First-principles data

bare W(110), reaction Mo(CO)6 → Mo(CO)5* + CO* at a full inhibitor layer of trimethoxy(phenyl)silane (bound by SiPh(OMe)3 → SiC9H13O3* + ½ H2; 1.3 per nm²), less one molecule per cell,, 1.48 nm² cell, gas at 10 Pa | transition-state theory on optB88-vdW//r2SCAN+rVV10 (remark: not checked against measurements; an upper limit; with estimated vibrations) | log₁₀ of the net reaction rate per surface site (s⁻¹) at 150 °C, side reactions ignored: 4.2 | log₁₀ of the net reaction rate per surface site (s⁻¹) at 250 °C, side reactions ignored: 4.2 | log₁₀ of the net reaction rate per surface site (s⁻¹) at 350 °C, side reactions ignored: 4.1
bare amorphous HfO2, reaction [C2H6N]* + Ru(EtCp)2 → EtCp* + [C2H6N]Ru(EtCp) (Ru(EtCp)2 = bis(ethylcyclopentadienyl)ruthenium) at a full inhibitor layer of (dimethylamino)trimethylsilane (bound by SiMe3(NMe2) → SiC3H9* + C2H6N*; 0.8 per nm²), 1.19 nm² cell, gas at 10 Pa | transition-state theory on rev-vdW-DF2//r2SCAN+rVV10 (remark: not checked against measurements; an unconfirmed saddle; one patch of a glass that a learned potential made; the separated products may be too high; with estimated vibrations) | log₁₀ of the net reaction rate per surface site (s⁻¹) at 150 °C, side reactions ignored: -33.5 | log₁₀ of the net reaction rate per surface site (s⁻¹) at 250 °C, side reactions ignored: -27.2 | log₁₀ of the net reaction rate per surface site (s⁻¹) at 350 °C, side reactions ignored: -22.9
clean Cu(111) surface, reaction C8H18O3P* + H2 → OctPO3H2 + H* at a full inhibitor layer of octylphosphonic acid (bound by OctPO3H2 → PC8H18O3* + ½ H2; 5.4 per nm²), A = 1.48 nm², P = 10 Pa | transition-state theory on rev-vdW-DF2//r2SCAN+rVV10 (remark: r2SCAN+rVV10 missed its lab check on layers' densities and losses; a higher saddle may lie on the way) | log10 of the rate constant of the reverse reaction in s⁻¹ at 250 °C: 8.5 | log10 of the reaction probability per surface collision at 250 °C: -12.0
O-terminated TiN(111) with 1 ML O on the sites of the next N layer and H on 1/3 of the O atoms, reaction Mo(PhEt)2 → MoC8H10(H)* + C8H10* (addition of the surface's O-H to its PhEt ligand and its Mo, with what it took from the surface in brackets, in which further bonds part too; Mo(PhEt)2 = bis(ethylbenzene)molybdenum), 1.62 nm² surface unit cell | RPBE//r2SCAN+rVV10 (remark: not checked against measurements) | E(adsorbed products) − E(separated reactants), with the surface annealed: 0.68 eV
OH-terminated amorphous SiO2 (4.1 OH nm⁻²), reaction [C4H12NSi]* + Mo(PhEt)2 → [C4H12NSi]Mo(PhEt)* + PhEt (Mo(PhEt)2 = bis(ethylbenzene)molybdenum) at a full inhibitor layer of bis(dimethylamino)dimethylsilane (bound by SiMe2(NMe2)2 + H* → SiC4H12N* + C2H7N; 2.1 per nm²), A = 1.45 nm², P = 10 Pa | transition-state theory on rev-vdW-DF2//r2SCAN+rVV10 (remark: not checked against measurements; from a constrained structure, not a true saddle; one patch of a glass that a learned potential made; the slab has a lower form; with estimated vibrations) | log₁₀ of the net reaction rate per surface site (s⁻¹) at 250 °C, side reactions ignored: -16.1
clean Ru(0001) surface, reaction C5H14NSi* → CH2* + C4H12NSi* at a full inhibitor layer of (dimethylamino)trimethylsilane (bound by SiMe3(NMe2) → SiC5H14N* + ½ H2; 1.9 per nm²), 1.57 nm² surface unit cell | transition-state theory on rev-vdW-DF2//r2SCAN+rVV10 (remark: r2SCAN+rVV10 missed its lab check on layers' densities and losses; a lower path may exist; with estimated vibrations) | Arrhenius activation energy for the forward reaction (250 °C): 0.22 eV | log10 of the first-order rate constant of the forward reaction in s⁻¹ at 250 °C: 10.8 | log10 of the one-way (forward) rate per site in s⁻¹ at 250 °C, with no reverse reaction: 10.8
amorphous Si3N4 with 4.3 NH2 and 4.3 NH per nm², reaction Ru(acac)2(CO)2 → Ru(acac)2(CO)* + CO (Ru(acac)2(CO)2 = bis(acetylacetonato)dicarbonylruthenium), 2.33 nm² cell, gas at 10 Pa | transition-state theory on HSE06-D3(BJ)//r2SCAN+rVV10 (remark: r2SCAN+rVV10 missed its lab check on sticking probabilities; its edge-sharing tetrahedra may be unusually reactive; one patch of a glass that a learned potential made; the saddle may be that of another motion; the slab has a lower form; with estimated vibrations) | log k (base 10, k in s⁻¹) for the surface reaction from the adsorbed state at 250 °C: -5.7
amorphous Al2O3 with 7.2 OH per nm², MoCl5 adsorbed on a full inhibitor layer of octylphosphonic acid (bound by OctPO3H2 → OctPO3H2*; 4.5 per nm²), 1.11 nm² cell, gas at 10 Pa | transition-state theory on r2SCAN+rVV10 (remark: not checked against measurements; one patch of a glass that a learned potential made; the reference layer relaxed to a lower form; the slab has a lower form; with estimated vibrations) | log10(θ) at adsorption-desorption equilibrium for the intact molecule, 400 °C, reactions ignored: -10.0